triclinic Ga4Al2PBi3Sb2 [P1] by PET-OMat-S (machine-learned potential) -> transverse speed of sound in a polycrystal 2.098 km/s, elastic Debye temperature 223.2 K
hexagonal BaPdAs (11-20) surface [P-6m2], slab thickness = 4.3 Å by HSE06 (remark: doubtful: it includes the strain energy of another functional's geometry) -> surface energy 0.80 J/m2
monoclinic K3RbAuBr2Cl [Pm] by GGA-PBEsol -> transverse speed of sound in a polycrystal 1.465 km/s, elastic Debye temperature 148.0 K
hexagonal Ni2Ge [P-62m] by HSE06 -> density of states within about 0.4 eV of the Fermi level 0.217 states/eV per atom
cubic IrCuAl2 [Fm-3m], neutral antisite Ir on the Cu sublattice (Ir_Cu), 32 atoms/cell by r²SCAN -> mean outward shift of the defect site's first shell of neighbours 0.014 Å, largest shift of a host atom 0.029 Å
Ga3Al2PAs4 [P1], neutral Al-on-As antisite (site 4 of 4), 30-atom cell by LDA (remark: doubtful) -> net spin moment of the cell 0.000 μB
Sn6Ge5Si [P3m1] by GGA-PBEsol -> density of states within about 0.4 eV of the Fermi level 0.183 states/eV per atom
TiTaV2Ge2 [P4mm], Zr substituting for Ta, 1 in 4 by r²SCAN -> density of states within about 0.4 eV of the Fermi level 0.470 states/eV per atom
VMo2 [Cmcm] by GGA-PBEsol -> density of states within about 0.2 eV of the Fermi level 0.537 states/eV per atom
hexagonal Y3PdZn3Si2 (10-10) surface [P-62m], slab thickness = 11.7 Å by r²SCAN -> mean distance to the nearest neighbour 2.685 Å, distance between the film's outermost nuclei 10.71 Å, shortest distance between two atoms 2.587 Å
KLaO2 [P63/mmc], neutral O vacancy, 32-atom cell, from the pure elements by r²SCAN+D4 -> formation energy 6.96 eV
chalcopyrite CuGaTe2 [I-42d], Sb substituting for Ga, 1 in 10 by GW (G0W0 from PBE) (remark: doubtful: the step to a band edge, which was taken from another method's bands, may not hold here) -> calculated widest gap near the Fermi level 0.845 eV, calculated gap between filled and empty levels 0.845 eV [observed: undoped CuGaTe2 (chalcopyrite, I-42d): band gap 1.23 eV]
tetragonal Ta8Nb (1 1 0) surface [I4/mmm], slab thickness = 7.0 Å by mBEEF -> work function 4.83 eV
La2PTe [Pmmn] by GGA-PBEsol -> transverse speed of sound in a polycrystal 2.441 km/s, elastic Debye temperature 261.5 K
orthorhombic CuAgCr2Sn2Se8 [Imm2] by GAM -> formation energy -0.24 eV/atom
Ta2MoW2CrN6 [C2/m] by PET-OMat-S (machine-learned potential) -> bulk modulus 344 GPa
monoclinic ordered CuAlSe1.5Te0.5 [C2], Cu-site Ag (Ag_Cu), with 12.5% silver by HSE06 -> calculated widest gap near the Fermi level 2.101 eV, calculated gap between filled and empty levels 2.101 eV
Cd4Zn4Se7Te [Pm], neutral Se vacancy (site 5 of 7), 32-atom cell, from the pure elements by r²SCAN+D3(BJ)-ATM -> formation energy 2.96 eV
In6AlGa3P4As6 [Pm] by GGA-PBEsol -> formation energy -0.23 eV/atom
AgBO2 [C2/m, no. 12], zinc replacing boron, 1/8 substitution by MACE-MPA-0+D3(BJ) (machine-learned potential) -> substitution energy 4.15 eV
TaNbMoMn [P4mm], (110) surface, 6.6 Å film by r²SCAN (remark: doubtful: the cells may be in different spin or electronic states, so their differences needn't come from the stated change) -> work function 4.65 eV
IrAl2O6 [P42/mnm], Hg substituting for Al, 1 in 8 by GGA-PBEsol -> substitution energy 8.57 eV
tetragonal NbAu2Zn3 (1 0 1) surface [P4/mmm], slab thickness = 11.1 Å by SOGGA -> density of states within about 0.2 eV of the Fermi level 0.551 states/eV per atom
orthorhombic VPt2Pd6 [Fmmm], neutral Pd vacancy (Vac_Pd) (next to 8 Pd, 2 Pt and 2 V), 27 atoms/cell by HSE06 -> density of states within about 0.4 eV of the Fermi level 0.673 states/eV per atom
cubic Mn3IrSi (0 0 1) surface [P213], slab thickness = 12.5 Å by GGA-PBEsol (remark: doubtful) -> surface energy 1.95 J/m2
Ga19Pb2N9P12 [P1], close pair by r²SCAN -> shortest distance between the two Pb atoms 3.278 Å
RbAgO2 [C2/c] by BEEF-vdW -> calculated widest gap near the Fermi level 1.375 eV, calculated gap between filled and empty levels 1.375 eV
tetragonal LaSc5Zn4 (1 0 1) surface [P4/mmm], slab thickness = 6.5 Å by HSE06 -> calculated band gap 0.00 eV
Nb4AlC3 MAX phase by optB86b-vdW -> density of states within about 0.4 eV of the Fermi level 0.316 states/eV per atom
trigonal BaMoWO6 [P312] by HSEsol -> magnetic moment 0.22 μB/atom
rhombohedral Ca2Pd3Zn [R-3m], neutral Ca vacancy (V_Ca), 24 atoms/cell by HSE06 -> density of states within about 0.4 eV of the Fermi level 0.267 states/eV per atom
1T-SiTe2, Si-site Mn (Mn_Si), 1/9 substitution by HSE06 (remark: doubtful: it includes the strain energy of another functional's geometry) -> substitution energy -1.09 eV